Computed values

Within r2SCAN+DMFT at 600 K with no U on the anions, trigonal Ti₄Si₂N₇ [P-3m1] (double counting: following, kelvin: 600, wavelength: 555) is found to have an E_g from paramagnetic DMFT optics of 0.0 eV, a 555 nm optical reflectivity within DMFT of 9 %, an absorption coefficient at a wavelength of 555 nm from dynamical mean-field theory of 12.9 per μm, a ratio of DMFT to DFT optical spectral weight up to 0.5 eV of 91 %, a DMFT solar absorptance of a flat metal surface of 50 % and a DMFT luminous transmittance of a 10 nm thick metallic film of 82 %.
Within r2SCAN+DMFT at 600 K with a fixed double counting, cubic LiFeSi₂ [Fm-3m] (double counting: fixed, bands: r2scan, kelvin: 600, wavelength: 5000) is found to have an E_g from paramagnetic DMFT optics of 0.0 eV, a 5000 nm optical reflectivity within DMFT of 95 %, an absorption coefficient at a wavelength of 5000 nm from dynamical mean-field theory of 47.2 per μm, a ratio of DMFT to DFT optical spectral weight up to 0.5 eV of 89 %, a DMFT solar absorptance of a flat surface of 52 % and a DMFT luminous transmittance of a 10 nm thick metallic film of 42 %.